Computed values

crystal, space group, system, theory, remark, electron effective mass m* [m₀], experimental value
rhombohedral BiAgO₂, R-3m, "biaxial ε∥ = +0.5%, (0001) plane", PBE+D3(BJ), -, 0.44, -
rhombohedral Al₄GaP₄As, R3m, pressurized to 6 GPa, DFT-LDA, -, 0.31, -
SnGeSi2O8, Pmmm, +2.4% uniaxial strain along [010], DFT-LDA, -, 0.29, -
rhombohedral Zr₂Si₃C₅, R3m, -, DFT (PBE), -, 0.45, -
monoclinic NbTaLiNaO₆, C2, -1% [001] uniaxial strain, DFT (PBE), doubtful, 3.11, -
tetragonal SnCdO₂, P4mm, -, PBE+D3, -, 0.43, -
SnSe (tin(II) selenide), -, "ultrathin sheet, under an in-plane biaxial strain of +2%", DFT (PBE), doubtful, 0.17, -
monoclinic YLiO₂, P2₁/c, "biaxial ε∥ = +2.4%, (001) plane", DFT (PBE), -, 0.47, -
Ba3SrTa2O9, P-3m1, "-4.5% biaxial strain in the (0001) plane, other dimensions held", DFT-LDA, -, 0.59, -
rhombohedral ordered Al₀.₅Ga₁.₅O₃, R3, "biaxial ε∥ = -2%, (0001) plane", PBE+D3, -, 0.28, -
Ba2PbHf3O9, P4/mmm, "+1.5% biaxial strain in the (110) plane, other dimensions held", DFT (PBE), -, 0.91, -
HfGeSi2O8, Imm2, -1% biaxial strain in the (001) plane, GLLB-SC, -, 0.42, -
rhombohedral AlGaLu₂O₆, R3, -, DFT-LDA, -, 0.39, -
rhombohedral Cs₆OBr₄, R-3c, "under biaxial strain of -2.25% in the (10-10) plane, other dimensions fixed", DFT (PBEsol), -, 0.35, -
Cd3Be3S5Se, P3m1, -, DFT (PBEsol), -, 0.23, -
monoclinic ordered Mg₀.₆Zn₀.₄O, C2/m, +1.5% [001] uniaxial strain, DFT (PBE), -, 0.28, -
orthorhombic K₂S₃ (potassium trisulfide), Pnma, -, DFT (PBEsol), doubtful, 0.69, -
orthorhombic NbPb₂ScO₆, Pmm2, -, DFT (r2SCAN), doubtful, 1.02, -
rhombohedral ordered Ge₀.₃Si₀.₇, R3m, -, GFN1-xTB (tight binding), -, 0.35, -
monoclinic GeSi₃C₃Sn, C2, -, DFT (PBEsol), doubtful: the gap is so narrow that the bands may be inverted, 0.23, -
NbOBrI, -, "ultrathin sheet, under an in-plane biaxial strain of +1.5%", DFT (PBE), -, 0.73, -
rock-salt silver(I) chloride, Fm-3m, -, rSCAN, -, 0.28, electron mass 0.43 m_e
tetragonal Sc₂LaS₄I, P4/mmm, -, DFT (PBE), -, 0.78, -
trigonal Al₃P₂As, P3m1, -, DFT (r2SCAN), -, 0.33, -
tetragonal Sc₂CdO₄, I-4, pressurized to 4 GPa, DFT (PBE), -, 0.58, -
Li2ZnSnS4, I-4, -, DFT (r2SCAN), -, 0.41, -
hexagonal Mg₃S₂Se, P-6m2, -, SCAN, -, 0.53, -
wurtzite AlN, P63mc, +0.5% uniaxial strain along [0001], PBEsol+D3(BJ), -, 0.30, -
tetragonal GaScP₂O₈, P-4, "biaxial ε∥ = -2%, (001) plane", DFT (PBE), -, 0.69, -
monoclinic InAl₅Sb₄As₂, Cm, -, DFT-LDA, -, 0.14, -
K3TaNb2O9, Cm, -, DFT (r2SCAN), -, 0.49, -
rhombohedral InKBrI, R3m, pressurized to 1.5 GPa, DFT (PBEsol), -, 0.38, -